r2SCAN+D4 predicts that TlCl [Pm-3m] has a lattice constant a of 3.830 Å. Measurements on it find a = 3.834 Å (CsCl type, 298 K).